DFT results

Co2PtNi3Al6 [P2/m]
functional: AM05
net magnetization: 0.06 μ_B/atom